DFT results

Q: What does HISS give for CNO2Sc4 in I4/mmm?
A: The D(E) averaged from about 0.2 eV below to about 0.2 eV above E_F is 0.147 states/eV per atom.